{"compound": "aqueous cleavage of the Ti-N bond of Ti(OOH)(OH)2-NHTi(OH)3 (a cluster model of titanium nitride in peroxide) by water", "system": "3 further explicit waters, in pure water, hydrolysis", "method": "r²SCAN-D4/SMD//B3LYP-D4", "remark": "this method missed its lab check; the change with temperature is unreliable; the metal has fewer neighbors than in many solids, so may react far more easily than its film; the metal may hold too few waters; ωB97M-V's barriers on metals are below measured ones; forms with a further bridge, which can be much lower, were left out", "log₁₀(k_TST/s⁻¹) per bond (pure H₂O, 80 °C)": 10.5}
{"compound": "HCOOH* → HCOO* + H* on Ru(10-15) already carrying 8.9 × 10¹⁴ CO/cm²", "system": "1.35 nm² cell", "method": "harmonic transition-state theory on rev-vdW-DF2", "remark": "this method missed its lab check on clean surfaces' barriers; the search may have missed a lower arrangement of the layer; any barrier to entering the layer is left out", "log10 of the reactive uptake coefficient at 300 °C, excluding site blocking by the layer": -0.5}
{"compound": "MgCl2(10-14)", "system": "ligand transfer Cl* + Htfac → tfac* + HCl (tfac = trifluoroacetylacetonate), which hands tfac to a top Mg atom (originally bonded to 5 Cl), 1.56 nm² cell", "method": "rev-vdW-DF2//r²SCAN+rVV10", "remark": "r2SCAN+rVV10 missed its lab check on barriers; a higher saddle may lie on the way; a lower path may exist; the saddle may be that of another motion", "E(TS) − E(adsorbed state) [eV]": 1.18, "transition-state energy vs. reactants at infinite separation [eV]": 0.28, "Ea,rev (from the adsorbed products) [eV]": 0.11}
{"compound": "bare Si0.5Ge0.5(100), with buckled dimers (p(2×2))", "system": "C atom (bonded to 2 H, C and S) of intact adsorbed EtSH, coverage 0.82 per nm²", "method": "r²SCAN ΔSCF on r²SCAN+rVV10 geometries", "remark": "not checked against measurements; one random arrangement of the alloy", "initial-state part of the C 1s shift (relative to C bonded to 2 H, C and S in gaseous EtSH) [eV]": 1.38}
{"compound": "single Zn atom adsorbed on the bare (-111) surface of monoclinic HfO2", "method": "rev-vdW-DF2", "remark": "the same calculation in r2SCAN+rVV10 missed its lab check on barriers; the search for paths was incomplete", "ΔE_hop, easy direction [eV]": 0.095, "adatom migration barrier for hopping in the second most favourable direction [eV]": 0.133}
{"compound": "amorphous In-Ga-Zn oxide (In:Ga:Zn = 2:3:1)", "system": "In atom (neighbours O at 2.05, 2.10, 2.12, 2.13 and 2.21 Å; nearest metal Ga at 3.04 Å; 4.11 Å from the defect) at an O vacancy (charge +1; the missing O was bonded to 1 In and 2 Ga; nearest metals Ga at 1.8 Å, In at 2.0 Å, Ga at 2.2 Å, Zn at 3.0 Å and In at 3.2 Å)", "method": "HSE06 on r²SCAN geometries", "remark": "not checked against measurements; a learned potential made the glass; this method's Ga and In couplings were 30 to 70% too small in two measured radicals; the isotropic part lacks core polarization; this form is never the stable one in HSE06", "isotropic ¹¹⁵In HFCC [MHz]": 50.8, "¹¹⁵In A-tensor principal value (smallest by absolute value) [MHz]": 47.9, "¹¹⁵In hyperfine interaction along the principal axis of second-strongest coupling [MHz]": 48.7, "¹¹⁵In HFCC (largest-magnitude principal component) [MHz]": 55.7}
{"compound": "surface step CH3CH* + O* → CH2CH* + OH* on the (100) face of iridium", "method": "r²SCAN+rVV10//rev-vdW-DF2", "remark": "the same calculation in rev-vdW-DF2 missed its lab check", "barrier height from the separately adsorbed reactants [eV]": 0.91}
{"compound": "diamond cubic Si", "system": "Sb-vacancy complex, in its lowest form at each charge", "method": "HSE", "remark": "the spin is unsure", "hydrostatic strain-induced shift in formation energy for charge state q = 0 at ΔV/V = -1.5% [meV]": -91, "hydrostatic strain-induced shift in formation energy for charge state q = 0 at ΔV/V = +1.5% [meV]": 67, "change in defect formation energy at -2% biaxial strain in the (001) plane, most favorable orientation, charge state 0 [meV]": -503, "change in defect formation energy at +2% biaxial strain in the (001) plane, most favorable orientation, charge state 0 [meV]": -61, "strain-induced shift in formation energy for the lowest-energy defect orientation, uniaxial stress along [110], -1% strain, q = 0 [meV]": -195, "strain-induced shift in formation energy for the lowest-energy defect orientation, uniaxial stress along [110], +1% strain, q = 0 [meV]": -18}
{"compound": "amorphous indium-zinc oxide (2:1 In:Zn)", "system": "O atom (bonded to 3 In; 2.62 Å from the defect) at interstitial H (charge +1; as a hydroxyl; nearest metals Zn at 2.4 Å, In at 2.8 Å, In at 2.8 Å, In at 2.9 Å and In at 3.2 Å)", "method": "LAK on r²SCAN geometries", "remark": "such values missed their lab check; a learned potential made the glass", "¹⁷O quadrupolar coupling constant C_Q [MHz]": 3.64}
{"compound": "N2O adsorbate on the Rh(111) slab with a pre-existing adlayer of 1.9 Cp rings/nm²", "system": "1.57 nm² cell", "method": "r²SCAN+rVV10//rev-vdW-DF2", "remark": "the same calculation in rev-vdW-DF2 missed its lab check on clean surfaces; the slab's lower magnetic state isn't used", "adsorption energy ΔE_ads (exothermic negative) [eV]": -0.94}
{"compound": "gas-phase dissociation NbPhF4⁺ → NbPhF3⁺ + F", "method": "ωB97M-V//ωB97X-D3(BJ)", "remark": "not checked against measurements", "dissociation energy at 0 K [eV]": 3.25}
{"compound": "SiO2(101) (α-cristobalite), 4.9 nm⁻² single silanols + 2.5 nm⁻² added HCl", "system": "one impact of a neutral 50 eV Ar atom, incident along the normal, aimed at a point 0.1 Å from the highest Si atom, on a line that passes 1.16 Å from H 0.5 Å above the top and 0.81 Å from O 0.1 Å below the top, slab at 0 K, at the moment of the greatest force on the projectile", "method": "PBEsol on r²SCAN geometries", "remark": "not checked against measurements; one trajectory, not a mean", "potential energy referenced to the undisturbed surface and a distant projectile [eV]": 11.50}
{"compound": "H/Ge(100)-(2×1) with H-Ge-Ge-H dimers", "system": "etch step (*Ge)2(*GeH)Ge(OCH3) + H2O(g) → (*Ge)2Ge(OCH3)(OH) + *GeH2 (H2O breaking the Ge-Ge dimer bond), 1.28 nm² cell", "method": "r²SCAN+rVV10", "newly formed Ge–O bond distance in the product state [Å]": 1.80, "newly formed Ge–H bond distance in the product state [Å]": 1.52}
{"compound": "Zn on Si's site near the interface of pseudomorphic Si0.75Ge0.25 on Si(001)", "system": "2.0 Å into the Si from interface 1, at a site bonded to 4 Si", "method": "HSE", "remark": "one site in one model; this method missed its lab check", "vertical trap level above EV of Si0.75Ge0.25, charge state -1 → -2 [eV]": 0.54, "lattice relaxation energy following the vertical -1 → -2 transition [eV]": 0.13, "vertical trap level above EV of Si0.75Ge0.25, charge state -2 → -1 [eV]": 0.29, "lattice relaxation energy following the vertical -2 → -1 transition [eV]": 0.12, "ΔQ = (Σ mi ΔR_i²)^½ between charge states -1 and -2 [amu^½ Å]": 1.8}
{"compound": "the aqueous cleavage of the Si-N bond of SiCl(OH)2-NHSiH3 (a cluster model of nitride with leftover Cl) by two HF", "system": "3 further explicit waters, etchant at 1 mol/L, its parts already together, associative path", "method": "r²SCAN-D4/SMD//B3LYP-D4", "remark": "this method missed its lab check; the change with temperature is unreliable; ωB97M-V's Si-N barriers are far below those from measured etch rates", "log10 of the pseudo-first-order Eyring rate constant per bond in s⁻¹ at 80 °C and 1 mol/L preassociated etchant": 4.6}
{"compound": "2H-WS2 (P63/mmc) with Fe on 4.17% of the W sites (7.7×10²⁰ cm⁻³)", "system": "bulk layered crystal, periodic array of neutral dopants, at the undoped r2SCAN+rVV10 lattice, site symmetry -6m2, no spin-orbit coupling", "method": "TASK on r²SCAN+rVV10 geometries", "remark": "not checked against measurements; another form is close in energy, and other methods may prefer it; one dopant per cell can't show mixed charge states", "number of free charge carriers in the host bands per impurity atom": 0.00}
{"compound": "non-crystalline Ga2O3", "system": "H atom (of a hydroxyl; nearest O at 0.967 and 2.06 Å; its O has Ga at 1.87 Å (which has 4 O), Ga at 1.98 Å (5 O)) at interstitial H (charge +1; as a hydroxyl; nearest metals Ga at 2.4 Å, Ga at 2.4 Å, Ga at 2.8 Å, Ga at 3.0 Å and Ga at 3.3 Å)", "method": "HSE06 on r²SCAN geometries", "remark": "such values missed their lab check, which had only other elements; a learned potential made the glass", "²H quadrupole coupling constant C_Q [MHz]": 0.292, "ηQ": 0.08}
{"compound": "wurtzite AlN", "space_group": "P63mc", "system": "Ga on Al's site next to a vacancy of N, net spin 0 μB at charge +3 and 1 μB at charge +2", "method": "r²SCAN", "remark": "this method missed its lab check", "ε(+3/+2) − Ev [eV]": 0.20, "Ec − ε(+3/+2) [eV]": 4.71}
{"compound": "rhombohedral Bi2Te3", "system": "Se atom occupying a Te lattice site, on the 3a site with 6 Bi neighbours at a mean 3.27 Å", "method": "DD-RSH-CAM", "remark": "this method missed its lab check", "only stable charge state [e]": 0.00}
{"compound": "amorphous indium-gallium oxide (2:1 In:Ga)", "system": "In atom (bonded to 6 O; 3.84 Å from the defect) at interstitial H (charge +1; as a hydroxyl; nearest metals Ga at 2.2 Å, Ga at 2.5 Å, In at 2.7 Å, In at 2.8 Å and Ga at 2.8 Å)", "method": "LAK on r²SCAN geometries", "remark": "such values missed their lab check, which had only other elements; a learned potential made the glass", "¹¹⁵In NMR quadrupolar coupling parameter C_Q [MHz]": 193}
{"compound": "fluorinated α-Al2O3(0001) slab with 15.3 nm⁻² bridging F", "system": "recoil ejection of O from the surface, kick 50° from the outward normal at a random open azimuth to the O atom, which has 4 O-Al bonds to the surface and lies 2.07 Å below the highest atom, 1.37 nm² cell at 0 K", "method": "r²SCAN molecular dynamics", "remark": "not checked against measurements", "estimated asymptotic outward kinetic energy of O for an initial recoil energy of 28.93 eV [eV]": 2.35}
{"compound": "bare (111)-oriented aluminum surface", "system": "ordered monolayer of the alcohol C8H18O (R-OH → RO* + ½ H2, R = octyl), 3.63 molecules per nm², 1 per cell", "method": "r²SCAN+rVV10 on rev-vdW-DF2 geometries", "remark": "not checked against measurements", "work function of the surface without the monolayer [eV]": 4.17}
{"compound": "the reaction Cu(hfac)(cod)* → Cu(CF3C(O)CC(CF3)O)(cod)* + H* on Al-terminated θ-CuAl2(001) precovered with 15.9 Al per nm²", "system": "1.83 nm² cell, cod: 1,5-cyclooctadiene, hfac: hexafluoroacetylacetonate", "method": "optB88-vdW//rev-vdW-DF2", "remark": "the same calculation in rev-vdW-DF2 missed its lab check on clean surfaces' barriers; the surface itself rearranges", "Ea from the adsorbed reactant [eV]": 2.41, "TS energy vs. gas-phase reactant [eV]": -0.85}
{"compound": "product complex of the gas-phase ligand exchange Mo(CH2CHCH2)Cp(CO)2 + GeH4 → MoHCp(CO)2 + GeH3CH2CHCH2", "system": "singlet", "method": "ωB97X-D3(BJ)", "Ge-C internuclear distance for the bond formed in going from reactants to products [Å]": 1.95, "MBO of the Ge–C bond that forms in the reaction": 1.01}
{"compound": "SiC", "space_group": "P6_3mc", "system": "He interstitial at the C core of the vacancy-type Frank partial, 4H polytype, Burgers vector 1/4[0001], line along ⟨11-20⟩, fault plane (0001), lowest core structure found, one defect per 12.3 Å of line", "method": "dielectric-dependent r²SCAN hybrid on r²SCAN geometries", "remark": "the same calculation in r2SCAN missed its lab check in Si; the clean core has a lower form, which was corrected for; the core shifts or is rebuilt, so it depends on the defects' spacing", "binding energy to the dislocation in charge state 0 (positive = attractive) [eV]": 0.62}
{"compound": "Mo2C", "space_group": "Pbcn", "system": "Ti migration by the vacancy mechanism, on Mo's site, paired with a vacancy of Mo, axes a < c < b", "method": "r²SCAN", "Q_Bader(Ti), lowest-energy state [e]": 1.48, "m_Ti, lowest-energy state [μ_B]": 0, "defect-induced volume change upon relaxation, lowest-energy state [Å^3]": -4.2, "minimum Ti-C distance in the ground state [Å]": 2.10}
{"compound": "gaseous InCl3(AsH3)", "system": "name: (arsine)trichloroindium", "method": "binary-encounter-Bethe (BEB) theory on G0W0 levels//ωB97X-D3(BJ)", "remark": "this method missed its lab check", "maximum total ionisation cross section by electron impact [Å²]": 19.3}
{"compound": "Mg_Ga near the Al2O3/GaN(0001) interface", "system": "6.2 Å into the GaN from interface 1, the Ga face, (0001), of GaN against Al2O3", "method": "TASK", "remark": "one site in one model; shallow levels aren't counted", "charge state stable throughout the band gap of GaN [e]": -1}
{"compound": "pristine (10-10) face of GaN", "system": "ordered monolayer of the phosphonic acid C6H7O3P (R-PO(OH)2 → RPO3H* + H*, R = phenyl, H* on a surface anion), 4.06 molecules per nm², 2 per cell", "method": "rev-vdW-DF2", "remark": "this kind of calculation missed its lab check; such tilts were far too large; protons moved, so the layer isn't quite the equation's product", "average tail tilt angle from the surface normal [degrees]": 19}
{"compound": "W(110) with no preadsorbed species", "system": "band of the symmetric W-O stretch of O bonded to C and two W (one mode per cell) at the reacting site after the step Ru(dmbd)(CO)3 → Ru(dmbd)(CO)2* + CO* (dmbd = 2,3-dimethylbutadiene), 1.1 nm² cell", "method": "GGA-PBEsol", "remark": "such values missed their lab check in r2SCAN+rVV10; the product may have lower forms", "harmonic vibrational frequency [cm^-1]": 420}
{"compound": "rutile TiO2", "space_group": "P4_2/mnm", "system": "Ta atom occupying a Ti lattice site, charge 0, spin 1/2, about C2v symmetry, nucleus: Ti with 6 O at 1.86 to 2.03 Å, 2.86 Å from the atom with the most spin, the lower in isotropic coupling's size of 2 such", "method": "r²SCAN on HSE06 geometries", "remark": "hardly checked against measurements for such a metal; the defect's images may have set the spin's place; much of the isotropic part may be the PAW potential's error; the orbital term is left out, and may be large; in a test radical the isotropic part was over 25% off the all-electron value", "isotropic part of the ⁴⁷Ti hyperfine tensor [MHz]": 1.23}
{"compound": "aqueous HF-assisted H2O2 oxidation of the Si-H bond of SiH(GeH3)2-H, a cluster model for SiGe", "system": "3 further explicit waters, etchant at 1 mol/L, its parts already together, multistep oxidation", "method": "ωB97M-V/SMD//B3LYP-D4", "remark": "this method missed its lab check; the change with temperature is unreliable", "ΔG‡ at 80 °C (maximum rise in G from the reactants or any prior minimum) [kJ mol⁻¹]": 154.5, "log10 of the pseudo-first-order Eyring rate constant per bond in s⁻¹ at 80 °C and 1 mol/L preassociated etchant": -10.0}